Within r²SCAN+rVV10//rev-vdW-DF2, Al(dmap)Cl2 adsorbed on Al-terminated NiAl(100) (dmap: 1-dimethylamino-2-propoxide) (remark: the same calculation in rev-vdW-DF2 missed its lab check) is found to have an adsorption energy (negative values indicate binding) of -2.85 eV and a formation energy with respect to solid Al and gas-phase CH$_4$, H$_2$O, NH$_3$, HCl and H$_2$ of -2.01 eV.

A C atom (bonded to 3 C and Ru) of intact adsorbed Ru(EtCp)2 on bare β-Si3N4(0001) (coverage 0.67 per nm²) was studied in HSE06 ΔSCF on r²SCAN+rVV10 geometries (remark: its lab check passed, but had no case like this; the surface is metastable, as it has a lower form; partly dissociated, with a bond stretched by over 18%; less sure, as electrons probably drifted into a level that the hole pulls down), where its C 1s binding energy (referenced to the vacuum level of the adsorbate-free surface, calibrated to one measured line) equals 291.12 eV.

Within rev-vdW-DF2, Ni(CO)4 adsorbed on Ni-terminated δ-Ni2Si(100) (axes b < a < c) precovered with 3.8 Cl per nm² (1.05 nm² cell) (remark: this method missed its lab check on clean surfaces; the layer rearranges into a higher form than its reference, and a lower one may exist; it may split as it lands; an adsorbed state may be short-lived) is found to have a change in adsorbate binding energy from the clean surface (positive = weakened, negative = strengthened) of 0.13 eV.

an In vacancy near the interface of Al2O3 on cation-terminated In0.5Ga0.5As(001) (9.3 Å into the In0.5Ga0.5As from interface 2, the lower cation-terminated (001) face of In0.5Ga0.5As against Al2O3, at a site bonded to 4 As) was studied in HISS (remark: one site in one model; a metastable level in HSE06; the same calculation in HSE06 missed its lab check), where its trap energy E$_T$ − E$_V$ for the -1/-2 transition, with respect to the In$_{0.5}$Ga$_{0.5}$As valence band equals 0.56 eV.

a free-standing (101) film of 6 cation layers cut from tetragonal (P42/nmc) HfO2 (indexed on a 3.6 × 3.6 × 5.2 Å cell, with 2 H2O taken up on each face, doped with 2 N for O and 1 O vacancy per 45 Å² cell, dopants in the outermost cation layer at the face with the lower vacuum level before doping) was studied in PBEsol on r²SCAN+rVV10 geometries (remark: the same calculation in r2SCAN+rVV10 missed its lab check; the doped film is only metastable), where its segregation energy relative to the middle of the film (negative if favorable) equals -0.902 eV per N.

An O atom (neighbours Ga at 1.85 Å (which has 4 O), Ga at 1.88 Å (5 O), In at 2.21 Å (5 O); 3.9 Å from the defect) at an O vacancy (charge +2; the missing O was bonded to 2 In and 1 Ga; nearest metals In at 2.1 Å, In at 2.7 Å, Ga at 3.0 Å, Ga at 3.0 Å and Ga at 3.2 Å) in amorphous In-Ga oxide (In:Ga = 1:1) was studied in r²SCAN with a full core hole (remark: such values missed their lab check; a learned potential made the glass; includes a lasting rearrangement of the glass), where its O K-edge onset energy relative to that of the same atom in the defect-free cell equals 0.12 eV and its O K-edge absorption centroid shift relative to the same atom without the defect equals 0.28 eV.

A Fe–vacancy defect pair (Fe$_{Ga}$–V$_{Ga}$) in GaN (net spin 3 μB at charge +1 and 2 μB at charge 0) was studied in DD-r²SCAN (remark: the spin is unsure; may be a broken-symmetry spin state; such values missed their lab check), where its Franck–Condon relaxation energy in charge state +1 after a vertical transition from charge state 0 equals 0.58 eV, its Huang-Rhys parameter for charge state +1, from the relaxed geometry of charge state 0 equals 15, its energy of the effective phonon mode at charge +1, 1D configuration coordinate for the +1/0 transition equals 34 meV, its Franck–Condon relaxation energy in charge state 0 after a vertical transition from charge state +1 equals 0.41 eV, its Huang-Rhys parameter for charge state 0, from the relaxed geometry of charge state +1 equals 10 and its energy of the effective phonon mode at charge 0, 1D configuration coordinate for the +1/0 transition equals 31 meV.

A surface Si atom (bonded to 2 Si and Ge, and to C of the adsorbate; 0.4 Å below the adsorbate-free surface's top heavy atom) beside reacted Pt(MeCp)Me3 (split into C8H13Pt (on Ge and Si) and CH3 (on Si)) on bare Si$_{0.5}$Ge$_{0.5}$(100) in the p(2×2) buckled-dimer reconstruction (coverage 0.82 per nm²) was studied in PBEsol ΔSCF on r²SCAN+rVV10 geometries (remark: its lab check passed, but had no case like this; one random arrangement of the alloy; other products may be lower), where its Si 2p3/2 binding energy (referenced to the vacuum level of the adsorbate-free surface, calibrated to one measured line) equals 104.14 eV and its silicon 2p3/2 core-electron binding energy shift (ΔCEBE) from the same level in the substrate equals -0.15 eV.

Within PBEsol at r²SCAN's lattice, a Be–S defect pair (Be$_{In}$–S$_{P}$) in InP (charge 0, C3v symmetry, local vibrational mode: the highest of 6, 2-fold degenerate) is found to have a harmonic vibrational frequency (64-site supercell, single k-point) of 470 1/cm.

A surface O atom (bonded to 2 Ti, and to Si of the adsorbate; 0.3 Å above the adsorbate-free surface's top heavy atom) beside reacted SiCl4 (split into Cl3Si (on O and Ti) and Cl (on Ti)) on bare anatase TiO2(101) (coverage 0.86 per nm²) was studied in PBEsol ΔSCF on r²SCAN+rVV10 geometries (remark: its lab check passed, but had no case like this; other products may be lower), where its O 1s binding energy (referenced to the vacuum level of the adsorbate-free surface, calibrated to one measured line) equals 536.87 eV and its oxygen 1s core-electron binding energy shift (ΔCEBE) from the same level in the substrate equals 1.20 eV.

The band of the antisymmetric C-H stretch of CH3 bonded to Si (2 modes per cell) at the reacting site after the step SiH3CH3(g) → SiH2CH3* + H* (at the two atoms of one dimer (bare Si and bare Si)) on adsorbate-free Si$_{0.25}$Ge$_{0.75}$(001)-2×1 (2.5 nm² cell) was studied in rev-vdW-DF2 (remark: the product may have lower forms), where its intensity-weighted band centre (harmonic) equals 3012 1/cm.

Within HISS, an As dangling bond (backed by two Ga and one As) with added NH2 near the interface of Al2O3 on As-terminated GaAs(001) (1.2 Å into the GaAs from interface 2, the lower As-terminated (001) face of GaAs against Al2O3) (remark: one site in one model; a lower structure may be missing; the passivant also bonds to other atoms; the same calculation in HSE06 missed its lab check) is found to have a trap energy E$_T$ − E$_V$ for the 0/-1 transition, with respect to the GaAs valence band of 1.37 eV and a trap energy E$_T$ − E$_V$ for the -1/-2 transition, with respect to the GaAs valence band of 1.51 eV.

Within r²SCAN on HSE06 geometries, Sn on Y's site in cubic Y2O3 (Ia-3) (charge -2, spin 1/2, on the Y site with 6 O at a mean 2.28 Å, about C3 symmetry, nucleus: Y with 6 O at 2.25 to 2.32 Å, 5.9 Å from the atom with the most spin, mean of 3 alike) (remark: this charge is never the stable one; the isotropic part lacks core polarization) is found to have an isotropic hyperfine constant a of yttrium-89 of -0.72 MHz and a ⁸⁹Y uniaxial hyperfine constant (A∥ − a$_{iso}$)/2 of -0.10 MHz.

Within DFT (PBEsol), an extra O atom in amorphous VN (begun with parallel moments, in one cell, at the highest saddle of the easiest endless path, with nearby atoms V 1.85, V 1.94, V 1.98, V 2.13, V 2.17 Å away) (remark: a learned potential made the glass) is found to have an imaginary mode frequency of O, lowest of three, host atoms frozen of 62 1/cm, a vibrational wavenumber of O in the frozen host (intermediate of three modes) of 598 1/cm and a wavenumber of the highest of three localised oxygen modes in a rigid host of 718 1/cm.

Within r2SCAN meta-GGA, Ru at the Mo(110)/TiN(111) coincidence interface with N-terminated TiN (substituting on the most open Mo site, one solute atom per 0.98 nm², matched at 14:13 surface cells, rotated by 0.8°, TiN strained by 0.2% and -2.7%) (remark: not checked against measurements; an idealized interface, with no sites tried inside the TiN) is found to have an E$_{seg}$ relative to a substitutional site in bulk Mo (negative if bound) of -0.34 eV.

The band of the antisymmetric As-H stretch of AsH2 bonded to Si (one mode per cell) at the reacting site after the step AsH3(g) → AsH2* + H* (at an adatom and the nearest rest atom (bare Si and bare Si)) on clean Si(111) 2×2 adatom reconstruction (1.5 nm² cell) was studied in rev-vdW-DF2 (remark: the product may have lower forms), where its harmonic vibrational wavenumber ν̃ equals 2087 1/cm.